{"formula": "1T-NbSe2", "sg": "P-3m1", "case": "+3% shear strain between [0001] and [11-20]", "xc": "r²SCAN+D3(BJ)", "density of states within about 0.2 eV of the Fermi level [states/eV per atom]": 0.591, "mean Fermi velocity [10⁵ m/s]": 4.618, "energy relative to the unstrained cell [meV/atom]": 1.111, "shear stress [GPa]": 0.540}
{"formula": "orthorhombic Ag2Mn3Rh", "sg": "Amm2, #38", "xc": "HISS", "remark": "not the ground state", "density of states within about 0.2 eV of the Fermi level [states/eV per atom]": 0.341, "spin polarisation near the Fermi level [%]": -29.18, "largest spin moment on one atom [μB]": 4.477}